DFT results

crystal	space group	functional	electron band mass [mₑ]
CsTcH2Br8	P-1	r2SCAN+rVV10	2.10
Na2Sr3PbO6	C2/m	r²SCAN	0.46
cubic Co3O4	-	r2SCAN+U	1.10
ordered Cs0.5Rb0.5AtO3	Pm	r²SCAN	0.44
ordered BPNBr2Cl3	Cmce	r2SCAN+rVV10	4.90
Ta12WO33	C2	r²SCAN	0.80
ordered SrTe0.5Se2.5	P2_12_12	r2SCAN+rVV10	0.45
NaGaCl4	P212121	r2SCAN+rVV10	0.59
K3Sr2UO6	C2/m	r2SCAN+U	4.50
Ba2CmMoO6	P-1	r2SCAN+U	1.10
SrCaMgF6	P-31c	r²SCAN	0.57
NH4LiBeF4	Pna2_1	r²SCAN	0.66
RbCuHgF6	Imma	r²SCAN	4.10
C13H8ClNO3	P-1	r2SCAN+rVV10	12.00
Pr4B4O11F2	C2/c	r²SCAN	3.10
ordered RbYTe0.5Se1.5	P3m1	r2SCAN+rVV10	0.56